First-principles data

bcc tantalum | r²SCAN | principal plasma energy ratio ħω_p,mid/ħω_p,max 1 | integrated solar absorptance A_sol of an optically flat surface 32 % | T_vis (daylight, 200 nm thick film) 0.00 % | localized surface plasmon resonance quality factor −ε1/ε2 at 555 nm 0.00 | optical reflectance for 555 nm light 33 % | reflectance contrast between polarisations at 555 nm 0 points